Calculated properties

DD-PBE0 on HSE06 geometries gives Sn on the Hf site adjacent to W on the Hf site in m-hafnia (charge -2, spin 1, about C1 symmetry, nucleus: Hf with 7 O at 2.06 to 2.26 Å, 3.39 Å from the atom with the most spin) (remark: hardly checked against measurements for such a metal; the isotropic part lacks core polarization) a ¹⁷⁷Hf isotropic hyperfine parameter a_iso of 6.99 MHz and a ¹⁷⁷Hf anisotropic hyperfine parameter b (A∥ = a + 2b) of -0.22 MHz.
DFT-HSE06 predicts that S on the O site in ordered Hf₀.₅Zr₀.₅O₂ (space group Pc) (polar orthorhombic phase, Hf and Zr in alternate (001) planes, charge +3, spin 1/2, on the O site with 2 Hf and 1 Zr at a mean 2.11 Å, about C1 symmetry, nucleus: Hf with 6 O at 1.97 to 2.31 Å and 1 S at 2.51 Å, 2.51 Å from the atom with the most spin) (remark: this charge is never the stable one; the isotropic part lacks core polarization) has a ¹⁷⁷Hf isotropic hyperfine parameter a_iso of 90.4 MHz and a ¹⁷⁷Hf anisotropic hyperfine parameter b (A∥ = a + 2b) of 13.8 MHz.